Computed values

1. solid Cr(C10H14O)(CO)3 (C10H14O has SMILES CCOCCc1ccccc1), P21/c molecular crystal with 4 formula units in the primitive unit cell: rev-vdW-DF2 average Cr-C bond distance 2.093 Å, shortest intermolecular O···H distance 2.41 Å, shortest intermolecular C···H distance 2.72 Å, smallest intermolecular H–H separation 2.17 Å, shortest intermolecular Cr···C distance 4.34 Å